Computed values

Fddd TiSi2(010) on R-3 ZnSnF6(01-12)
functional: r2SCAN+rVV10
remark: this method failed a lab check: work of separation
ideal work of separation: 1.11 J/m²

Mo/CdS(000-1)
functional: r2SCAN
interfacial energy: 0.852 J/m²

Nb0.8Si0.2O2.4 on a 4H-SiC substrate
functional: r2SCAN with hybrid band edges
remark: a learned potential made the glass
VBO (barrier for holes from the semiconductor into the insulator): 2.62 eV

film of monoclinic ZrTe3(001) on cubic Ti2C(100)
functional: r2SCAN+rVV10
ideal work of separation: 1.98 J/m²
d_min (film–substrate): 2.67 angstrom
contact potential: 0.994 eV

film of hcp Er(10-10) on monoclinic SrGa4O7(100)
functional: r2SCAN+rVV10
remark: this method failed a lab check: work of separation
ideal work of separation: 4.82 J/m²

film of face-centered cubic Al(111) on hexagonal Ti2AlC(0001)
functional: r2SCAN+rVV10
ideal work of separation: 3.67 J/m²
d_min (film–substrate): 2.63 angstrom
contact potential: -0.723 eV

film of t-HfO2(001) on kesterite-type Cu2ZnSnS4(001), lattice match 2
functional: r2SCAN+rVV10
d_min (film–substrate): 2.04 angstrom

film of tetragonal YSi2(001) on cubic ZnTe(100)
functional: r2SCAN+rVV10
d_min (film–substrate): 2.45 angstrom
interface dipole potential: -0.103 eV

film of monoclinic Cu2SiSe3(010) on tetragonal BaTiO3(110)
functional: r2SCAN+rVV10
ideal work of separation: 1.37 J/m²
d_min (film–substrate): 1.65 angstrom
interface dipole potential: 1.59 eV

R-3m MgB9N(0001) on Fdd2 PdF4(100)
functional: r2SCAN+rVV10
d_min (film–substrate): 1.38 angstrom

P6/mmm VB2(10-11) on Pmmn Cu3Sn(001)
functional: r2SCAN+rVV10
ideal work of separation: 2.01 J/m²
d_min (film–substrate): 2.06 angstrom
contact potential: 0.113 eV

film of cubic BaS(100) on high-temperature BaSiO3(001)
functional: r2SCAN+rVV10
ideal work of separation: 0.817 J/m²
d_min (film–substrate): 2.64 angstrom
interface dipole potential: 0.903 eV